Au substituting for Ag in chalcopyrite AgGaS2 (I-42d) (1 in 8) was studied in HSE06, where its calculated widest gap near the Fermi level equals 2.059 eV and its calculated gap between filled and empty levels equals 2.059 eV. Experimentally, undoped AgGaS2 (chalcopyrite, I-42d) has a band gap of 2.73 eV (300 K).